Crystal, Space group, Case, Functional, Remark, net magnetization [μ_B/atom]
ZrVN2, Pmma, -, PBEsol, -, 0.10
B2 PdMn, Pm3̄m, -, rVV10, not the ground state, 2.19
CrSe₂, P3̄m1, -, rVV10, -, 0.74
AuTi₃N, Pm3̄m, "ε_biax = +3% in the (001) plane, all other strains zero", HISS, "doubtful: the cells may be in different spin or electronic states, so their differences needn't come from the stated change", 0.35
Ga₃Al₃Ru₂Mn₄, I4/mmm, -, optB88-vdW, -, 0.84
Nb2Co, I4/mmm, -, r2SCAN+SOC, -, 0.42
AlMn₄Nb, F4̄3m, -, MS-B86bl, -, 0.53
Er2Ni2Al, Immm, -, HSE06, -, 1.21